| formula | space group | case | functional | remark | result |
|---|---|---|---|---|---|
| IrAl | Pm-3m | Br diffusing interstitially, rate-limiting transition state for 3D diffusion, Br with 4 Al and 2 Ir neighbors | DFT-r2SCAN | the real crystal is probably full of vacancies, unlike this ideal one | ħω of Br (softer of two modes perpendicular to the path, fixed host) 37 meV; higher Br vibrational frequency ħω normal to the jump path in a rigid host lattice 47 meV |
| Al3Sc | Pm-3m | Br trapped at a vacancy of Sc, Br next to 12 Al | DFT-r2SCAN | - | smallest ħω of the three localized Br modes in a rigid host lattice 14 meV; second-lowest of the three local vibrational mode energies of Br (host atoms fixed) 14 meV; energy of the highest of the three local vibrational modes of Br in a frozen host lattice 14 meV |
| Co | Fm-3m | Br in an interstitial position, FM, alternative low-energy site, kick-out configuration with Br on an Co site and the displaced Co pushed out, Br with 9 Co neighbours, host Co off their lattice positions, 0.48 Å from the closest ideal Co site | RPBE | - | smallest ħω of the three localized Br modes in a rigid host lattice 16 meV; second-lowest of the three local vibrational mode energies of Br (host atoms fixed) 18 meV; energy of the highest of the three local vibrational modes of Br in a frozen host lattice 26 meV |
| WC | P-6m2 | Br trapped at a vacancy of C, Br next to 6 W and 8 C | DFT-r2SCAN | - | smallest ħω of the three localized Br modes in a rigid host lattice 40 meV; second-lowest of the three local vibrational mode energies of Br (host atoms fixed) 40 meV; energy of the highest of the three local vibrational modes of Br in a frozen host lattice 43 meV |